According to PET-OMat-S (machine-learned potential), tetragonal InLi2BS4 (I-4) has a Hill-averaged shear modulus G_H of 19.74 GPa, an aggregate Young's modulus Y (VRH) of 52.05 GPa, a second-order elastic constant C11 of 71.03 GPa, a second-order elastic constant C12 of 26.82 GPa, a second-order elastic constant C13 of 43.40 GPa and a second-order elastic constant C33 of 61.30 GPa.
According to N12, Cu2InGaTe4 (I-42m) (+0.5% biaxial strain in the (001) plane) has a cell volume per atom of 28.6 Å³/atom.
At the r2SCAN+D3(BJ)-ATM level, La3AsO6 (R-3) shows a hole eff. mass (directional harmonic avg.) of 2.632 m_e and a highest Gamma-point phonon wavenumber of the calculated cell of 492.6 cm^-1.
According to PET-MAD-S 1.6 (machine-learned potential), rhombohedral GaHgAsS (R3m) has a cell volume per atom of 24.3 Å³/atom.
According to MACE-MPA-0 (machine-learned potential), trigonal Co3Fe2Ge (P-3m1) (-3% uniaxial strain along [0001]) (remark: without LO-TO splitting) has a maximum zone-center phonon frequency (no LO-TO splitting) of 285 cm^-1.
At the r2SCAN+SOC level, rhombohedral MoLi3O3F3 (R3) (+2% biaxial strain in the (0001) plane) shows a cell volume per atom of 10.5 Å³/atom.
According to DFT (r2SCAN), 8H-carborundum (P63mc) (at 7.5 GPa) has a ΔV/V_0 of -3.060 %.
According to DFT-PBEsol, tetragonal Ga6AuLa (P4/mmm) (-2% biaxial strain in the (100) plane) (remark: doubtful) has an E_strained − E_unstrained of 6.713 meV atom⁻¹.
According to DFT-PBEsol, CsAlSi (P63/mmc) has a K_0 of 32 GPa.
According to SOGGA, hexagonal Sn2Rh3Y (P6mm) has a cell volume per atom of 19.1 Å³/atom.
At the hybrid DFT (HSE06) level, CaGaP (P4/nmm) shows a calculated VBM–CBM gap of 0.00 eV.
According to DFT (r2SCAN), SrZrO2Te (P4mm) has a ΔE_f of -2.87 eV/atom.
According to hybrid DFT (HSE06), rhombohedral Zn3Ca2S4Te (R3m) has a calculated VBM–CBM gap of 1.12 eV.
At the DFT (r2SCAN) level, Mg4NbVAs6 (Cm) shows a ΔE_f of -0.42 eV/atom.
At the hybrid DFT (HSE06) level, orthorhombic PbAg2SeTe2 (Cmc21) shows a ΔE_f of -0.15 eV/atom.
At the DFT-PBEsol level, hexagonal FeGeN2 (P63/mmc) shows a cell volume per atom of 10.0 Å³/atom.